| compound | symmetry | case | method | remark | specific surface energy [J/m2] | measured |
|---|---|---|---|---|---|---|
| Gd2Ta2O5N2 (100) surface | I4122, no. 98 | - | DFT (r2SCAN) | - | 2.27 | - |
| VSe (11-21) surface | P63/mmc, no. 194 | - | DFT (r2SCAN) | may be polar | 1.38 | - |
| Co5Pt2 (111) surface | C2/m, no. 12 | - | DFT (r2SCAN) | - | 2.08 | - |
| half-Heusler YPdBi (210) surface | - | - | DFT (r2SCAN) | - | 1.15 | - |
| V(OH)F | R3m | (01-18) surface | r²SCAN+rVV10 | may be polar | 0.83 | - |
| Sr14Ge11N6 (001) surface | Pmmn, no. 59 | alternative termination | r²SCAN+rVV10 | - | 0.80 | - |
| HgS (100) surface | C2/c, no. 15 | - | DFT (r2SCAN) | - | 0.18 | - |
| SiB2C4SOClF27 (010) surface | P1, no. 1 | - | r²SCAN+D4 | - | 0.07 | - |
| W2GeSi3 | P4mm | (101) surface | DFT (r2SCAN) | - | 2.05 | - |
| SiO2 (11-2) surface | C2, no. 5 | - | DFT (r2SCAN) | may be polar | 1.42 | SiO2 (phase not stated): mean surface energy = 0.307 J/m² (silica) |
| gamma-Be2(BO3)F (0001) surface | - | alternative termination | DFT (r2SCAN) | may be polar | 2.05 | - |
| CsAsS (001) surface | C2/m, no. 12 | - | r²SCAN+rVV10 | - | 0.24 | - |
| Ba2Sn3O8 (31-1) surface | C2/m, no. 12 | - | DFT (r2SCAN) | - | 0.73 | - |
| TiV2B4 (141) surface | Immm, no. 71 | - | DFT (r2SCAN) | - | 3.64 | - |
| Nb12RhGe3 | Fm-3 | (311) surface | DFT (r2SCAN) | - | 2.23 | - |
| Bi2MnTiO6 (100) surface | P1, no. 1 | - | r²SCAN+U | may be polar | 0.78 | - |
| Cr2B5 | P-3m1 | (01-13) surface | DFT (r2SCAN) | - | 2.50 | - |
| Cd2In6Sn2AsP9 (111) surface | C2, no. 5 | - | r²SCAN+rVV10 | may be polar | 0.90 | - |
| Fe2Pd (210) surface | Fd-3m, no. 227 | - | DFT (r2SCAN) | - | 2.08 | - |
| Nb13Ge3 (312) surface | Fm-3, no. 202 | - | DFT (r2SCAN) | - | 2.36 | - |
| Ag2InGaTe2Se2 (110) surface | P1, no. 1 | - | DFT (r2SCAN) | - | 0.32 | - |
| RbBa2Al5Si3O16 | P1 | (11-1) surface | DFT (r2SCAN) | may be polar | 1.28 | - |
| Fe10Co3Si11 | P3 | (11-20) surface | DFT (r2SCAN) | - | 2.18 | - |
| Cu2S (11-21) surface | P63/mmc, no. 194 | - | r²SCAN+rVV10 | perhaps lowered by a distortion | 0.35 | - |
| Zr11Sn2Te3 (001) surface | F222, no. 22 | - | r²SCAN+rVV10 | - | 1.52 | - |
| Sr12Nd4O15 | Im-3m | (210) surface | DFT (r2SCAN) | - | 0.84 | - |
| MAX-phase Ta2GaC (10-11) surface | - | - | DFT (r2SCAN) | - | 2.33 | - |
| MgSb2Se4 | Pnma | (102) surface | DFT (r2SCAN) | - | 0.21 | - |
| Co4Ge3Sb6Te3 (11-20) surface | R-3, no. 148 | non-spin-polarized | DFT (r2SCAN) | may be polar | 0.94 | - |
| ZnSi2 | P63/mmc | (10-13) surface | r²SCAN+D4 | - | 0.67 | - |
| MnFeCoNiB4 (001) surface | Pmm2, no. 25 | - | DFT (r2SCAN) | - | 2.35 | - |
| ScTaC2 (10-14) surface | R-3m, no. 166 | - | DFT (r2SCAN) | - | 1.62 | - |